Ta$_3$NbIr$_4$ in I4/mmm by GGA-PBE → N(E) within ~0.2 eV of E$_F$ 0.777 states/eV per atom
antifluorite Li2Te in Fm-3m, +2.25% uniaxial strain along [001] by PET-MAD-S 1.6 (machine-learned potential) → lowest q = 0 optical phonon frequency ν$_{opt}$ (minus sign if imaginary) 241.3 cm-1
CdCuAl$_4$O$_8$ in F-43m, (001)-plane biaxial strain: +2% by vdW-DF → N(E) within ~0.4 eV of E$_F$ 0.242 states/eV per atom, spin polarization near the Fermi level -70.85 %, maximum site-projected spin moment 0.582 Bohr magnetons
BaPbTiSnO$_6$ in P4$_2$/mmc, -2.4% uniaxial strain parallel to [001] by RPBE (remark: doubtful) → harmonic mean of the directional hole effective masses 1.485 m_e
SbGa$_3$PAs$_3$ in Pm by GFN1-xTB (tight binding) → mean atomic volume 23 Å³/atom
ZrTiSiGe in Pm, +1.6% uniaxial strain parallel to [010] by r²SCAN → calculated E$_g$ 0.0 eV
W$_4$MoCAs$_4$ in P3m1, (11-20)-plane biaxial strain: -0.75% by GGA-PBEsol → mean atomic volume 15 Å³/atom
germanium monoxide (GeO) in P4/nmm by r2SCAN+SOC → CBM effective mass 0.31 m_e
Ga$_2$Al$_2$SbAs$_3$ in Amm2, -0.75% uniaxial strain parallel to [010] by GGA-PBEsol → longest Sb bond length in the first coordination shell 2.586 Å, average transverse strain 0.187 %
CoZnO$_2$ in R-3m, relaxed from C2/m by PW91 (remark: doubtful: it includes the strain energy of another functional's geometry) → E − E(P3m1) 114.5 meV per atom
Co$_2$ZrSi$_2$ in I4/mmm, (110)-plane biaxial strain: -3% by SevenNet-l3i5 (machine-learned potential) → E$_{strained}$ − E$_{unstrained}$ 25.03 meV per atom, average in-plane stress (tensile positive) -10.04 GPa
Ge$_3$Si$_3$C in Cm, -2% uniaxial strain parallel to [001] by GGA-PBEsol → longest Si bond length in the first coordination shell 2.407 Å